Calculated properties

formula & space group & case & method & combined contribution of all hafnium atoms to the net spin magnetisation [electrons] & combined contribution of all oxygen atoms to the net spin magnetisation [electrons] & combined contribution of all lead atoms to the net spin magnetisation [electrons] \\
\hline
monoclinic hafnium dioxide & #14 & Hf-site Pb, charge +1, spin 1/2, about C1 symmetry & HSE06 & -0.04 & 1.04 & 0.00 \\